First-principles data

1. AlGa5As6 (space group Cm), (001) plane strained biaxially by +1.5%: PBE longest Al bond length in the first coordination shell 2.509 Å, strain along the (001) plane normal -0.683 %